First-principles data

| Crystal | System | Method | Remark | Areal number density of film Hf to electrode Ru contacts [per nm²] | Minimum d(Hf–Ru) across the interface (film Hf, electrode Ru) [Å] | Average Hf(film)–Ru(electrode) contact distance [Å] |
|---|---|---|---|---|---|---|
| MFM capacitor at V = 0 (film: Pca21 Hf0.5Zr0.5O2 (111), both electrodes: Ru (0001)) | 6 cation planes thick, ordered alloy, hcp Ru strained to fit the film, abrupt single-domain model, polarization counted from cubic fluorite, with La in place of all the outermost cations and 1/2 O removed for each outermost cation at its top interface, polarized away from the top interface, at the interface that the polarization points toward | r²SCAN+rVV10 | not checked against measurements | 13.3 | 3.01 | 3.31 |